At the HSE06 hybrid DFT level, A15 Cr3Ge ((111) in-plane biaxial strain of -4.5%) shows a density of states within about 0.2 eV of the Fermi energy of 0.531 states/eV per atom, a strain energy per atom of 79.69 meV atom⁻¹ and a ⟨σ∥⟩ (tension positive) of -26.30 GPa. At the DFT-LDA level, the hafnium tantalum niobium carbide HfTaNbC3 (Imm2, orthorhombic) (uniaxial strain ε = -0.5% along [100]) shows a density of states within about 0.2 eV of the Fermi energy of 0.301 states/eV per atom. According to DFT (PBEsol), TaPd5 (C2/m) has a density of states within about 0.2 eV of the Fermi energy of 0.497 states/eV per atom, a Hill shear modulus of 88.25 GPa, a polycrystalline Young's modulus (Hill) of 233.8 GPa, a ν (Hill average) of 0.325, a longitudinal sound velocity vl (polycrystalline) of 5.051 km s⁻¹ and a transverse elastic wave velocity in the polycrystal of 2.574 km s⁻¹. At the WC level, the Co-Cu-In compound CoCu2In2 (P3m1, trigonal) (using the CoAu2In2 cell parameters) shows a density of states within about 0.2 eV of the Fermi energy of 0.902 states/eV per atom, a spin polarization near EF of -53.07 % and a largest single-site spin moment (m_max) of 1.228 Bohr magnetons. At the r2SCAN meta-GGA level, the Hf-Ta-Al compound Hf2Ta2Al3 (P6/mmm, hexagonal) shows a density of states within about 0.2 eV of the Fermi energy of 0.617 states/eV per atom. At the optB88-vdW level, LaPd4Au (Cmmm) (on the lattice of LaPd4Cu) shows a density of states within about 0.2 eV of the Fermi energy of 0.505 states/eV per atom. At the HSE06 hybrid DFT level, the La-Li-Ag compound LaLi4Ag2 (I4/mmm, tetragonal) shows a density of states within about 0.2 eV of the Fermi energy of 0.486 states/eV per atom. At the MS-B86bl level, the magnesium hafnium antimonide MgHfSb (P4/nmm, tetragonal) shows a density of states within about 0.2 eV of the Fermi energy of 0.305 states/eV per atom.